Calculated properties

Ni3Pd3Ge2Si (P-62m) | SG4 | average DOS within approximately ±0.2 eV of the Fermi level: 0.275 states/eV per atom
Pb2Pt2Pd (R-3m) | PBEsol (remark: without LO-TO splitting) | highest-frequency Γ mode without LO–TO splitting: 159 cm⁻¹
ScGe2SbSe2S3 (Cm) | HSE06 | average distance from Se to its 4 nearest neighbors: 2.736 Å | average distance from S to its 4 nearest neighbors: 2.696 Å
SrBe2PAs (I4mm) | PET-OMAD-S (machine-learned potential) | Hill-averaged shear modulus G_H: 32.47 GPa | E_Hill: 84.79 GPa | elastic constant C11: 151.7 GPa | elastic constant C12: 34.36 GPa | elastic constant C13: 42.01 GPa | elastic constant C33: 117.7 GPa
Nb2Ta (Cmcm) | PBEsol | average DOS within approximately ±0.2 eV of the Fermi level: 1.465 states/eV per atom
Cr2LuSi2 (I4/mmm) | r2SCAN | lowest optical phonon frequency at Γ (imaginary shown as negative): 140.3 cm⁻¹
SnInS3 (P-31m) | HSE06+D3(BJ) (remark: without LO-TO splitting) | highest-frequency Γ mode without LO–TO splitting: 367 cm⁻¹
ZnSb2 (Pna21) | HSE06 | average volume per atom: 32 Å3/atom